Computed values

PET-OMat-S (machine-learned potential) predicts that FePtNi (P3m1) has a lowest optical phonon frequency at Γ (imaginary shown as negative) of 85.02 cm-1.
PET-OMat-S (machine-learned potential) predicts that D022 titanium trialuminide (I4/mmm, tetragonal) (-1.6% uniaxial strain parallel to [110]) has a lowest optical phonon frequency at Γ (imaginary shown as negative) of 202.7 cm-1.
PBE gives InAl3N4 (Pm, monoclinic) a lowest optical phonon frequency at Γ (imaginary shown as negative) of 131.7 cm-1, a ⟨ε_∞⟩ of 5.291 and a static refractive index n(0) averaged over directions of 2.300.
r²SCAN gives InAlPSb (P-4m2) (on the lattice of InAlAsSb) a lowest optical phonon frequency at Γ (imaginary shown as negative) of 52.65 cm-1.